| compound | symmetry | system | method | remark | result |
|---|---|---|---|---|---|
| BiSbTe3 | #10 | titanium incorporated on the antimony sublattice, ordered alloy, elemental reference states for all atomic chemical potentials | hybrid DFT (HSE06) | an unsure finite-size correction; a hybrid suits this metal reservoir poorly; not checked against measurements | formation energy ΔEf with the Fermi level at the center of the bandgap -1.78 eV; ground-state defect charge for EF − EV = Eg/2 0.00 e; defect formation energy of the +1 charge state for EF at the valence band edge -1.85 eV; defect formation energy of the 0 charge state for EF at the valence band edge -1.78 eV |
| diamond cubic elemental silicon | - | selenium–tellurium defect pair (Se_Si–Te_Si), charge +1, spin 1/2, about C3v symmetry, nucleus: Si with 4 Si at 2.36 Å, 5.81 Å from the atom with the most spin, mean of 6 alike | PBEsol on HSE06 geometries | probably depends on the cell's size; sensitive to the k-mesh | Voronoi atomic spin population ρ 0.006 electrons |